First-principles data

Q: What does r²SCAN give for NaCa3OsO6 (R-3c)?
A: The weak magnetisation μ0M is 0 mT.

Task: estimate the r2SCAN+U result for manganese metatitanate (R3c).
Answer: weak magnetisation μ0M 1.3 mT

Task: estimate the r²SCAN result for LiNbO3-type lithium osmate.
Answer: weak magnetisation μ0M 0 mT

Task: estimate the r²SCAN result for AgOsO3 (Pnma).
Answer: weak magnetisation μ0M 17.1 mT

Q: What does r2SCAN+U give for FeCr(BO3)2 (P21/c)?
A: The weak magnetisation μ0M is 12.6 mT.